1. yttrium scandium aluminum nitride Y3Sc3Al2N8 (R3m): PET-OMAD-S (machine-learned potential) atomic volume 11.6 Å^3/atom